According to PET-OMat-S (machine-learned potential), Li2TlGaTe4 [I-4] has a Voigt–Reuss–Hill shear modulus of 11.26 GPa, an isotropic Young's modulus in the Voigt–Reuss–Hill (VRH) scheme of 29.24 GPa, an elastic constant C11 of 32.84 GPa, an elastic constant C12 of 18.79 GPa, an elastic constant C13 of 19.69 GPa and an elastic constant C33 of 35.66 GPa.
At the PET-OMAD-S (machine-learned potential) level, Ca2Au3Si [Pmm2] shows a Voigt–Reuss–Hill shear modulus of 27.76 GPa, an isotropic Young's modulus in the Voigt–Reuss–Hill (VRH) scheme of 73.08 GPa, a ν_VRH of 0.316, a polycrystalline longitudinal elastic wave velocity v_l of 3.346 km/s, a transverse elastic wave velocity in the polycrystal of 1.735 km/s and a Debye temperature from elastic constants of 209.6 K.
According to PBEsol, WAs₂ [P6₃/mmc] has a Voigt–Reuss–Hill shear modulus of 51.76 GPa, an isotropic Young's modulus in the Voigt–Reuss–Hill (VRH) scheme of 135.5 GPa, an elastic constant C11 of 153.2 GPa, an elastic constant C12 of 76.32 GPa, an elastic constant C13 of 90.38 GPa and an elastic constant C33 of 297.6 GPa.
According to PET-OMAD-S (machine-learned potential), AlCuMg₂ [Amm2] has a Voigt–Reuss–Hill shear modulus of 31.58 GPa, an isotropic Young's modulus in the Voigt–Reuss–Hill (VRH) scheme of 80.07 GPa, a ν_VRH of 0.268, a polycrystalline longitudinal elastic wave velocity v_l of 5.470 km/s, a transverse elastic wave velocity in the polycrystal of 3.080 km/s and a Debye temperature from elastic constants of 394.1 K.